| Formula | Space group | Case | Functional | Remark | Highest phonon wavenumber at q = 0 (without LO–TO splitting) [1/cm] |
|---|---|---|---|---|---|
| Ni2AgAl | Fm-3m | - | PET-OMat-S (machine-learned potential) | without LO-TO splitting | 265 |
| YPtBi | F-43m | - | optB88-vdW | without LO-TO splitting | 156 |
| WMoS2Te2 | P3m1 | - | PBE+D3(BJ) | without LO-TO splitting | 414 |
| Mg3Zn2O5 | R-3m | - | SevenNet-l3i5 (machine-learned potential) | without LO-TO splitting | 583 |
| GeBi2S2Te2 | Imm2 | - | PET-OMat-S (machine-learned potential) | without LO-TO splitting | 297 |
| In3PSb2 | I-4m2 | +1.5% biaxial strain in the (001) plane | PBE | without LO-TO splitting | 253 |
| antifluorite Li2Te | - | - | rSCAN | without LO-TO splitting | 299 |
| Na2Be2AsSb | P-6m2 | - | LDA | doubtful; without LO-TO splitting | 660 |
| In2Sb2PAs3 | Pmm2 | - | SevenNet-l3i5 (machine-learned potential) | without LO-TO splitting | 215 |
| TaIr3 | Pm-3m | constrained to the CrIr3 lattice | PBEsol | without LO-TO splitting | 222 |
| hexagonal close-packed Pd | - | - | PBEsol | without LO-TO splitting | 225 |
| WMo6CrN8 | Pm | - | PET-OMat-S (machine-learned potential) | without LO-TO splitting | 636 |
| CdCl2 | R-3m | +0.75% strain applied along the [1-100] axis | LDA | without LO-TO splitting | 238 |
| InGa3As4 | Amm2 | - | PBE | without LO-TO splitting | 240 |
| B2 CoFe | - | -1% strain applied along the [110] axis | CHGNet 0.3.0 (machine-learned potential) | without LO-TO splitting | 180 |
| HfSTe | - | sheet, +2.25% biaxial strain in its plane | PBE | without LO-TO splitting | 284 |